Relaxed structures from a DFT study of an O vacancy near the interface of Al2O3 on In-terminated InP(001)

They can include metastable forms and reference structures, such as a clean host or a free molecule. Learned potentials proposed many of the starting structures, and made any amorphous part.

A periodic cell (Al58H2In56O97P48, charge +1, net moment 1 μB), relaxed in r2SCAN:
261
Lattice="11.8136 0 0 0 11.8136 0 0.3338 0.4991 31.6408" pbc="T T T"
In 0.455 0.15 0.116
In 11.562 6.281 0.138
O 7.9 10.823 0.1
In 8.978 3.083 0.195
In 2.757 3.306 0.232
In 6.077 0.02 0.431
In 8.924 9.178 0.885
In 2.913 9.087 1.032
P 4.508 4.743 1.548
P 7.405 1.77 1.702
P 10.307 4.672 1.691
P 7.287 7.469 1.74
P 1.53 1.729 1.824
P 1.347 7.4 1.859
P 10.622 10.741 1.855
P 4.546 10.639 2.035
In 8.957 0.29 3.203
In 11.812 3.207 3.204
In 5.89 3.268 3.152
In 3.061 6.066 3.231
In 8.838 6.097 3.243
In 0.037 9.102 3.335
In 2.968 0.336 3.386
In 5.971 8.985 3.365
P 4.532 1.779 4.745
P 10.359 1.766 4.74
P 1.54 4.621 4.695
P 7.379 4.64 4.729
P 10.346 7.576 4.716
P 7.495 10.563 4.681
P 4.42 7.58 4.78
P 1.549 10.561 4.788
In 5.995 0.223 6.173
In 11.839 0.251 6.197
In 3.001 3.188 6.228
In 8.877 3.2 6.226
In 0.065 6.124 6.173
In 5.944 6.123 6.232
In 8.92 9.087 6.209
In 3.001 9.098 6.273
P 1.522 1.703 7.683
P 7.432 1.696 7.696
P 4.469 4.658 7.705
P 10.39 4.668 7.671
P 1.508 7.602 7.691
P 7.427 7.624 7.679
P 4.508 10.586 7.685
P 10.385 10.569 7.678
In 8.922 6.154 9.148
In 3.006 0.233 9.161
In 8.917 0.224 9.169
In 5.955 3.182 9.168
In 11.857 3.183 9.157
In 2.996 6.136 9.168
In 5.959 9.095 9.171
In 11.849 9.09 9.161
P 4.474 1.715 10.64
P 10.399 1.696 10.644
P 1.503 4.679 10.635
P 7.445 4.677 10.621
P 4.492 7.593 10.637
P 1.507 10.575 10.628
P 7.442 10.561 10.645
P 10.394 7.607 10.65
In 5.986 0.26 12.102
In 2.985 3.205 12.088
In 8.933 3.21 12.088
In 5.988 6.14 12.135
In 2.966 9.056 12.059
In 8.908 9.073 12.117
In 11.857 0.218 12.153
In 11.859 6.135 12.154
P 4.466 10.536 13.467
P 1.5 1.772 13.585
P 7.464 1.762 13.565
P 4.483 4.649 13.576
P 10.397 4.637 13.633
P 1.517 7.634 13.624
P 7.495 7.578 13.64
P 10.347 10.546 13.618
In 3.033 0.239 14.898
In 3.006 6.113 15.039
In 5.989 9.164 14.959
In 8.916 0.293 15.065
In 5.942 3.171 15.064
In 11.767 9.025 15.116
In 11.84 3.181 15.171
In 8.948 6.066 15.167
P 4.636 1.463 16.444
P 4.612 7.579 16.436
P 1.414 10.733 16.366
P 7.28 10.758 16.465
P 7.425 4.564 16.638
P 1.566 4.69 16.581
P 10.403 1.639 16.663
P 10.486 7.443 16.736
In 2.97 9.11 17.44
In 8.814 9.114 17.543
In 3.038 2.923 17.642
In 6.323 6.428 17.953
In 0.327 0.414 18.177
In 8.835 2.981 18.166
In 6.034 0.339 18.443
In 0.455 6.154 18.428
O 1.488 7.936 18.354
O 7.296 8.098 18.613
O 1.499 2.016 18.778
O 7.759 1.395 19.149
O 4.421 3.296 19.156
H 9.59 4.048 19.301
O 2.648 10.142 19.305
O 8.595 10.24 19.365
O 3.351 5.971 19.656
Al 1.283 8.991 19.728
O 4.299 0.663 19.762
O 5.601 10.224 19.813
O 0.671 4.591 19.896
Al 7.114 9.29 19.919
Al 4.572 4.806 19.985
O 6.048 5.809 19.964
O 11.386 9.334 19.976
O 11.517 11.778 20.112
Al 1.086 2.911 20.224
Al 10.072 10.655 20.32
Al 3.949 10.826 20.315
O 11.691 6.94 20.625
Al 4.342 2.217 20.733
Al 7.926 1.41 20.954
O 11.376 2.463 21.003
O 6.214 2.168 21.132
Al 3.041 6.792 21.12
O 2.226 8.314 21.088
O 2.553 2.919 21.225
O 9.494 0.449 21.345
Al 0.403 5.488 21.378
O 7.123 8.231 21.396
Al 6.164 6.71 21.521
Al 10.925 8.332 21.483
O 4.711 4.013 21.587
O 9.537 9.551 21.615
O 8.492 3.057 21.704
Al 11.338 0.793 21.794
O 3.148 10.632 21.994
Al 10.222 3.251 22.128
Al 6.657 3.671 22.115
O 2.069 5.637 22.129
O 4.496 6.905 22.127
O 7.261 11.947 22.147
O 4.23 1.176 22.344
O 10.896 4.879 22.407
O 1.202 0.887 22.552
Al 3.021 4.061 22.575
O 6.877 5.44 22.551
O 9.822 7.383 22.634
Al 2.112 9.241 22.606
Al 8.436 8.57 22.682
O 0.295 9.055 22.667
Al 5.907 1.073 22.802
Al 8.907 11.52 23.012
Al 2.821 12.127 22.987
O 10.8 11.474 23.243
O 10.934 2.293 23.446
O 6.435 2.689 23.579
Al 10.211 6.017 23.639
O 1.573 3.709 23.777
O 2.816 8.065 23.781
O 4.083 4.753 23.874
Al 3.801 6.561 23.919
O 8.525 9.979 23.874
Al 0.987 2.021 23.956
O 7.581 7.703 24.045
Al 11.723 10.211 23.974
O 8.755 1.124 24.154
Al 7.213 6.008 24.233
O 1.734 10.304 24.243
O 8.896 5.186 24.443
O 2.741 1.2 24.55
O 6.075 0.442 24.586
O 11.681 6.365 24.604
Al 7.255 1.745 24.801
Al 1.118 5.082 24.866
O 5.249 6.867 24.854
Al 10.238 1.621 25.081
Al 2.367 8.958 25.224
Al 8.154 8.956 25.297
O 12.023 1.431 25.424
Al 5.002 4.535 25.361
O 6.736 4.776 25.417
O 2.543 5.926 25.443
O 11.008 9.534 25.438
O 6.35 9.58 25.583
O 9.433 7.572 25.776
Al 8.462 4.12 25.893
Al 11.335 7.752 25.884
O 10.144 3.303 25.967
Al 5.388 8.187 26.02
Al 3.642 1.377 26.064
O 4.55 2.96 26.117
Al 6.033 11.25 26.05
O 7.743 2.5 26.262
O 3.732 8.875 26.33
O 9.684 0.449 26.47
O 0.969 4.267 26.468
O 1.281 8.267 26.46
O 4.523 11.806 26.761
O 8.56 9.701 26.911
Al 10.234 10.521 26.898
Al 0.717 0.988 27.011
O 4.47 5.311 26.993
Al 2.6 5.006 27.076
O 11.119 6.534 27.22
O 2.359 1.454 27.327
Al 11.327 3.575 27.256
Al 9.339 6.622 27.252
O 6.482 7.447 27.253
O 12.029 11.185 27.251
O 8.651 5.031 27.437
O 6.898 12.069 27.408
Al 8.392 1.266 27.576
Al 2.632 8.383 27.715
Al 4.804 3.626 27.872
O 11.49 1.993 28.056
Al 5.51 6.277 28.235
Al 7.6 8.84 28.254
O 3.055 3.822 28.369
O 10.789 9.448 28.428
O 3.939 7.494 28.528
Al 5.358 12.165 28.537
O 4.863 2.073 28.612
O 6.167 4.591 28.591
Al 0.319 6.087 28.555
O 5.997 9.615 28.623
O 8.624 2.659 28.748
O 8.829 7.452 28.663
O 11.606 4.427 28.838
O 1.989 9.653 28.85
Al 0.356 10.43 28.812
Al 7.893 4.227 28.904
Al 3.045 1.926 28.968
O 9.185 12.095 29.014
Al 10.58 1.269 29.433
O 3.677 11.979 29.376
Al 5.055 8.5 29.562
Al 9.984 8.419 29.653
O 8.426 9.526 29.746
O 11.707 7.208 29.761
O 5.964 7.016 29.9
O 11.729 11.752 29.93
Al 3.004 10.562 30.034
Al 8.027 11.199 29.994
O 6.428 12.008 30.01
O 1.709 2.167 30.142
Al 0.534 3.492 30.195
O 8.1 4.824 30.601
O 4.102 9.353 30.716
O 10.878 2.505 30.751
H 4.247 3.009 30.828
O 1.283 4.769 31.156
O 10.331 8.35 31.387
O 2.077 10.862 31.472
In 6.752 6.191 31.63

A periodic cell (Al58H2In56O97P48, charge +1, net moment 1 μB), relaxed in r2SCAN:
261
Lattice="11.8136 0 0 0 11.8136 0 0.3338 0.4991 31.6408" pbc="T T T"
In 11.807 6.259 0
In 0.476 0.16 0.129
O 7.942 10.802 0.111
In 8.996 3.129 0.187
In 2.813 3.257 0.264
In 6.107 0.016 0.488
In 9.049 9.125 0.802
In 2.929 9.101 1.052
P 4.54 4.739 1.554
P 10.393 4.739 1.603
P 7.457 1.78 1.704
P 7.37 7.479 1.696
P 10.665 10.708 1.845
P 1.561 1.711 1.852
P 1.384 7.401 1.882
P 4.577 10.63 2.065
In 8.995 0.272 3.187
In 11.835 3.241 3.164
In 5.933 3.27 3.154
In 3.099 6.064 3.238
In 8.906 6.091 3.203
In 6.042 8.976 3.345
In 2.999 0.328 3.413
In 0.075 9.089 3.357
P 4.568 1.786 4.749
P 10.399 1.771 4.707
P 1.566 4.622 4.691
P 7.434 4.652 4.707
P 10.371 7.571 4.722
P 7.532 10.565 4.68
P 4.478 7.581 4.766
P 1.578 10.555 4.805
In 6.026 0.222 6.173
In 11.864 0.262 6.192
In 3.026 3.19 6.227
In 8.912 3.193 6.208
In 0.094 6.12 6.176
In 5.99 6.12 6.223
In 8.949 9.087 6.213
In 3.046 9.086 6.269
P 1.546 1.707 7.684
P 7.463 1.701 7.689
P 4.5 4.663 7.696
P 10.413 4.664 7.668
P 1.54 7.602 7.689
P 7.453 7.625 7.683
P 4.537 10.587 7.684
P 10.412 10.577 7.676
In 8.945 6.149 9.148
In 3.027 0.231 9.159
In 8.939 0.226 9.17
In 5.978 3.182 9.163
In 11.877 3.183 9.16
In 3.022 6.134 9.167
In 5.981 9.094 9.175
In 11.875 9.092 9.156
P 4.492 1.719 10.637
P 10.416 1.7 10.648
P 1.522 4.682 10.636
P 7.461 4.679 10.622
P 4.508 7.595 10.641
P 10.413 7.611 10.647
P 1.524 10.578 10.63
P 7.46 10.565 10.647
In 5.997 0.261 12.103
In 2.999 3.204 12.091
In 8.944 3.211 12.092
In 6.001 6.139 12.139
In 2.977 9.056 12.062
In 8.923 9.072 12.118
In 11.87 0.219 12.156
In 11.873 6.137 12.154
P 4.474 10.54 13.471
P 1.509 1.776 13.59
P 7.468 1.766 13.57
P 10.404 4.643 13.634
P 4.491 4.652 13.582
P 1.524 7.638 13.629
P 7.503 7.582 13.645
P 10.356 10.548 13.621
In 3.038 0.238 14.905
In 3.008 6.115 15.046
In 5.991 9.164 14.966
In 8.916 0.29 15.068
In 5.945 3.172 15.073
In 11.771 9.026 15.124
In 11.84 3.183 15.173
In 8.955 6.071 15.173
P 4.607 7.585 16.447
P 1.417 10.736 16.376
P 4.63 1.47 16.455
P 7.275 10.763 16.471
P 7.428 4.57 16.644
P 1.56 4.697 16.587
P 10.398 1.643 16.664
P 10.486 7.449 16.747
In 2.966 9.114 17.463
In 3.019 2.923 17.649
In 8.806 9.116 17.551
In 6.318 6.428 17.96
In 0.315 0.416 18.181
In 8.828 2.979 18.171
In 0.46 6.159 18.443
O 1.477 7.949 18.376
In 6.017 0.343 18.456
O 7.286 8.101 18.618
O 1.477 2.023 18.79
O 7.741 1.402 19.158
O 4.393 3.31 19.163
H 9.581 4.039 19.315
O 2.633 10.152 19.325
O 8.574 10.248 19.369
O 3.3 5.978 19.674
O 4.28 0.672 19.777
Al 1.267 9.003 19.75
O 5.582 10.232 19.822
O 0.638 4.594 19.912
Al 7.095 9.295 19.924
Al 4.533 4.822 19.994
O 6.007 5.827 19.97
O 11.368 9.343 19.99
O 11.491 11.788 20.113
Al 1.059 2.915 20.237
Al 10.049 10.659 20.326
Al 3.931 10.836 20.337
O 11.669 6.947 20.639
Al 4.321 2.232 20.74
Al 7.905 1.424 20.963
O 11.352 2.47 21.027
O 6.193 2.183 21.137
Al 3.003 6.802 21.141
O 2.2 8.33 21.118
O 2.526 2.924 21.237
O 9.47 0.455 21.352
Al 0.372 5.493 21.394
O 7.094 8.237 21.401
Al 6.126 6.721 21.532
Al 10.903 8.338 21.495
O 4.682 4.022 21.591
O 9.511 9.549 21.615
O 8.469 3.069 21.717
Al 11.313 0.792 21.797
O 3.121 10.645 22.022
Al 6.63 3.684 22.123
O 4.459 6.911 22.141
Al 10.197 3.262 22.151
O 2.035 5.643 22.151
O 7.237 11.963 22.154
O 4.208 1.194 22.353
O 10.871 4.893 22.434
O 1.17 0.894 22.565
Al 2.991 4.064 22.588
O 6.844 5.451 22.559
Al 2.084 9.251 22.646
O 9.8 7.391 22.653
Al 8.409 8.575 22.682
O 0.265 9.061 22.683
Al 5.884 1.086 22.811
Al 8.88 11.534 23.022
Al 2.797 12.153 22.99
O 10.771 11.478 23.249
O 10.903 2.318 23.478
O 6.408 2.703 23.587
Al 10.173 6.027 23.667
O 1.54 3.712 23.791
O 2.781 8.07 23.815
O 4.062 4.747 23.88
Al 3.753 6.555 23.94
O 8.485 9.989 23.871
Al 0.951 2.026 23.972
O 7.555 7.71 24.046
Al 11.684 10.21 23.992
O 8.732 1.139 24.163
Al 7.165 6.02 24.245
O 1.683 10.287 24.291
O 8.854 5.193 24.458
O 6.058 0.452 24.595
O 2.707 1.206 24.558
O 11.618 6.363 24.675
Al 7.231 1.759 24.806
O 5.218 6.879 24.848
Al 1.072 5.085 24.875
Al 10.204 1.651 25.104
Al 2.302 8.934 25.277
Al 8.102 8.964 25.288
O 11.986 1.437 25.443
Al 4.972 4.522 25.367
O 6.699 4.79 25.437
O 2.51 5.924 25.421
O 10.946 9.544 25.453
O 6.286 9.583 25.582
O 9.383 7.574 25.814
Al 8.424 4.141 25.918
Al 11.271 7.763 25.946
O 10.109 3.325 26.012
Al 5.3 8.201 26.017
Al 3.612 1.375 26.073
O 4.521 2.956 26.122
Al 6.003 11.261 26.061
O 7.708 2.516 26.267
O 3.648 8.822 26.393
O 9.638 0.478 26.484
O 0.919 4.286 26.483
O 1.2 8.251 26.508
O 4.494 11.809 26.761
O 8.485 9.735 26.89
Al 10.178 10.552 26.879
Al 0.686 0.99 27.025
O 4.436 5.311 26.987
Al 2.577 5.017 27.076
O 2.329 1.444 27.333
Al 11.296 3.595 27.3
Al 9.276 6.647 27.3
O 6.384 7.488 27.265
O 11.963 11.198 27.271
O 11.052 6.618 27.37
O 6.874 12.068 27.434
O 8.598 5.054 27.467
Al 8.351 1.299 27.593
Al 2.527 8.315 27.81
Al 4.769 3.625 27.881
O 11.473 2.008 28.082
Al 7.42 8.9 28.174
Al 5.433 6.299 28.259
O 3.022 3.811 28.37
O 10.711 9.462 28.406
Al 0.442 6.083 28.511
O 4.844 2.062 28.602
O 6.099 4.622 28.63
O 3.889 7.456 28.581
O 8.673 7.519 28.644
O 5.829 9.686 28.571
Al 5.328 12.137 28.558
O 8.524 2.682 28.764
O 1.963 9.704 28.842
Al 0.312 10.406 28.816
Al 7.824 4.25 28.927
O 11.621 4.465 28.884
Al 3.031 1.91 28.969
O 9.18 12.136 29.034
O 3.658 11.984 29.395
Al 10.607 1.249 29.462
Al 4.986 8.519 29.561
Al 9.697 8.616 29.564
O 0.818 7.217 29.708
O 8.229 9.616 29.682
O 5.957 7.077 29.903
Al 2.969 10.572 30.045
Al 7.995 11.297 30.015
O 11.713 11.719 29.957
O 1.695 2.134 30.147
O 6.398 12.054 30.055
Al 0.55 3.482 30.216
O 8.08 4.855 30.609
O 4.068 9.366 30.735
O 10.88 2.505 30.757
H 4.27 2.962 30.831
O 10.405 8.305 31.119
O 1.325 4.685 31.236
O 2.08 10.87 31.507
In 6.742 6.226 31.622

A periodic cell (Al58H2In56O97P48), relaxed in r2SCAN:
261
Lattice="11.8136 0 0 0 11.8136 0 0.3338 0.4991 31.6408" pbc="T T T"
In 6.438 5.716 0.004
In 0.494 0.152 0.076
In 11.545 6.265 0.113
O 7.878 10.842 0.107
In 8.979 3.067 0.153
In 2.759 3.297 0.234
In 6.054 0.041 0.421
In 8.915 9.199 0.861
In 2.918 9.091 1.008
P 4.508 4.756 1.55
P 7.403 1.78 1.695
P 10.292 4.662 1.683
P 1.53 1.72 1.832
P 1.343 7.403 1.838
P 7.298 7.487 1.76
P 10.625 10.76 1.833
P 4.539 10.645 2.037
In 5.889 3.279 3.141
In 8.957 0.297 3.183
In 11.805 3.208 3.187
In 3.052 6.077 3.217
In 8.844 6.099 3.238
In 11.847 9.109 3.303
In 2.965 0.335 3.39
In 5.967 8.995 3.364
P 4.532 1.788 4.745
P 10.352 1.772 4.739
P 1.533 4.627 4.689
P 7.376 4.649 4.732
P 10.35 7.587 4.713
P 7.493 10.576 4.681
P 4.412 7.588 4.781
P 1.537 10.561 4.788
In 5.993 0.233 6.171
In 11.831 0.257 6.19
In 2.995 3.196 6.22
In 8.873 3.207 6.223
In 5.938 6.132 6.227
In 11.877 6.132 6.167
In 8.918 9.095 6.2
In 2.993 9.104 6.271
P 1.515 1.712 7.682
P 7.427 1.706 7.702
P 4.462 4.667 7.707
P 10.384 4.679 7.672
P 1.502 7.61 7.697
P 7.421 7.634 7.679
P 4.502 10.596 7.686
P 10.378 10.578 7.682
In 8.915 6.164 9.148
In 2.999 0.244 9.16
In 8.911 0.234 9.172
In 5.948 3.193 9.17
In 11.851 3.193 9.156
In 2.99 6.145 9.17
In 5.953 9.106 9.17
In 11.842 9.099 9.163
P 4.465 1.727 10.645
P 10.392 1.709 10.65
P 1.494 4.69 10.641
P 7.437 4.689 10.627
P 4.485 7.605 10.642
P 1.499 10.587 10.633
P 10.385 7.618 10.656
P 7.434 10.572 10.651
In 5.977 0.272 12.108
In 2.977 3.217 12.096
In 8.926 3.223 12.096
In 5.98 6.152 12.142
In 2.958 9.068 12.066
In 8.9 9.085 12.125
In 11.85 0.231 12.16
In 11.85 6.146 12.161
P 4.457 10.549 13.476
P 1.49 1.787 13.594
P 7.453 1.777 13.573
P 4.473 4.663 13.585
P 10.387 4.651 13.644
P 1.507 7.647 13.631
P 7.485 7.591 13.649
P 10.339 10.559 13.625
In 3.025 0.254 14.91
In 5.981 9.178 14.972
In 8.906 0.307 15.075
In 5.932 3.186 15.078
In 2.994 6.127 15.054
In 11.757 9.038 15.13
In 11.831 3.197 15.187
In 8.941 6.083 15.183
P 4.6 7.595 16.448
P 1.404 10.749 16.375
P 4.625 1.478 16.455
P 7.271 10.774 16.475
P 7.414 4.581 16.65
P 1.555 4.709 16.599
P 10.393 1.652 16.672
P 10.48 7.457 16.752
In 2.96 9.128 17.459
In 8.806 9.129 17.558
In 3.028 2.938 17.661
In 6.308 6.442 17.974
In 0.316 0.426 18.195
In 8.824 2.992 18.182
O 1.473 7.962 18.367
In 6.021 0.352 18.466
In 0.462 6.17 18.469
O 7.279 8.118 18.616
O 1.483 2.034 18.787
O 7.751 1.405 19.155
O 4.413 3.317 19.162
H 9.586 4.07 19.3
O 2.639 10.161 19.315
O 8.586 10.253 19.374
O 3.328 5.987 19.673
O 4.281 0.682 19.764
Al 1.275 9.007 19.753
O 5.593 10.248 19.818
O 0.656 4.599 19.917
Al 7.103 9.304 19.934
Al 4.553 4.824 20.004
O 6.029 5.827 19.976
O 11.377 9.347 19.995
O 11.506 11.792 20.12
Al 1.074 2.919 20.244
Al 10.061 10.668 20.34
Al 3.937 10.847 20.332
O 11.687 6.951 20.636
Al 4.332 2.231 20.751
Al 7.912 1.419 20.967
O 11.359 2.472 21.008
O 6.201 2.176 21.133
Al 3.029 6.804 21.148
O 2.221 8.33 21.105
O 2.548 2.93 21.231
O 9.479 0.457 21.349
Al 0.386 5.497 21.404
O 7.107 8.24 21.4
Al 6.147 6.718 21.547
Al 10.918 8.343 21.507
O 4.7 4.018 21.595
O 9.522 9.556 21.623
O 8.477 3.063 21.705
Al 11.323 0.808 21.818
O 3.137 10.646 21.998
Al 10.204 3.259 22.138
Al 6.641 3.676 22.133
O 2.053 5.647 22.14
O 4.482 6.905 22.144
O 7.248 11.95 22.146
O 4.22 1.173 22.351
O 10.861 4.889 22.404
O 1.192 0.904 22.559
Al 3.009 4.072 22.595
O 6.858 5.442 22.564
O 9.811 7.39 22.64
Al 2.113 9.255 22.635
Al 8.421 8.574 22.695
O 0.294 9.064 22.685
Al 5.895 1.067 22.819
Al 8.896 11.52 23.025
Al 2.804 12.131 23.008
O 10.791 11.47 23.23
O 10.916 2.296 23.449
O 6.429 2.677 23.582
Al 10.179 6.019 23.654
O 1.554 3.722 23.767
O 2.843 8.109 23.8
O 4.08 4.744 23.887
O 8.49 9.986 23.879
Al 0.977 2.037 23.967
Al 3.766 6.562 23.981
O 7.566 7.705 24.042
Al 11.721 10.226 23.992
O 8.749 1.124 24.163
Al 7.151 6.021 24.263
O 1.738 10.332 24.254
O 8.86 5.192 24.452
O 6.075 0.432 24.592
O 2.731 1.224 24.556
O 11.661 6.359 24.59
Al 7.246 1.742 24.814
Al 1.125 5.102 24.874
O 5.267 6.85 24.857
Al 10.219 1.645 25.108
Al 2.361 8.976 25.269
Al 8.128 8.953 25.308
O 12.005 1.427 25.42
Al 4.969 4.531 25.395
O 6.708 4.76 25.433
O 2.547 5.974 25.401
O 10.948 9.559 25.423
O 6.311 9.566 25.593
O 9.405 7.576 25.782
Al 8.444 4.132 25.907
Al 11.312 7.758 25.874
O 10.143 3.326 25.986
Al 3.633 1.386 26.075
O 4.558 2.947 26.139
Al 5.362 8.164 26.056
Al 6.024 11.241 26.061
O 7.75 2.502 26.264
O 0.989 4.275 26.45
O 1.199 8.303 26.4
O 3.685 8.739 26.394
O 9.671 0.467 26.493
O 4.509 11.802 26.753
O 8.537 9.715 26.915
Al 10.216 10.524 26.895
Al 0.699 0.993 27.009
O 4.445 5.318 27.009
Al 2.546 5.14 27.186
O 11.106 6.53 27.206
O 12.02 11.186 27.24
O 2.342 1.45 27.326
Al 11.352 3.623 27.26
Al 9.342 6.621 27.265
O 6.488 7.444 27.266
O 6.882 12.081 27.413
O 8.617 5.042 27.451
Al 8.372 1.285 27.599
Al 2.525 8.073 27.757
Al 4.761 3.637 27.894
O 11.489 2.017 28.054
Al 5.499 6.297 28.269
Al 7.614 8.838 28.273
O 3.03 3.82 28.399
O 10.775 9.442 28.417
Al 0.434 6.167 28.498
Al 5.338 12.16 28.538
O 4.839 2.069 28.628
O 6.122 4.606 28.636
O 4.027 7.464 28.589
O 6.027 9.646 28.633
O 8.824 7.459 28.669
O 8.541 2.672 28.774
O 11.666 4.474 28.826
O 1.965 9.538 28.85
Al 0.374 10.382 28.774
Al 7.852 4.25 28.915
Al 3.026 1.92 28.958
O 9.184 12.12 29.037
Al 10.618 1.244 29.424
O 3.647 11.948 29.353
Al 5.096 8.52 29.568
Al 10.015 8.383 29.658
O 11.584 7.16 29.752
O 8.446 9.532 29.77
O 6.057 7.068 29.924
O 11.764 11.73 29.899
Al 2.984 10.503 29.981
Al 8.017 11.203 29.994
O 6.414 12.015 30.012
O 1.712 2.168 30.162
Al 0.548 3.52 30.17
O 8.095 4.839 30.615
O 10.89 2.506 30.728
O 4.122 9.359 30.717
H 4.28 2.964 30.895
O 1.285 4.756 31.197
O 10.343 8.37 31.41
O 2.08 10.84 31.442
